Formula; Symmetry; Method; Volume [Å³ per atom]
Sn3Si3N8; C2; GGA-PBEsol; 12
SnGeTe2; R-3m; mBEEF; 29